First-principles data

## MgW2 in Fd-3m, cubic
PW91 results
VRH Poisson's ratio: 0.327
polycrystalline longitudinal elastic wave velocity v_l: 4.697 km/s
aggregate shear-wave velocity V_S: 2.380 km/s
Debye temperature from elastic constants: 301.0 K

## GeBiSbS4 in I-4m2, tetragonal
WC results
remark: doubtful: it includes the strain energy of another functional's geometry
formation energy from the elements: -0.23 eV atom⁻¹

## KTiPCl in R3m, rhombohedral
DFT-PBE results
remark: doubtful
density of states within about 0.2 eV of the Fermi energy: 0.464 states/eV per atom
degree of spin polarisation around E_F: 90.30 %

## ZrSiO4 in F-43m, cubic
hybrid DFT (HSE06) results
calculated minimum direct energy gap: 6.419 eV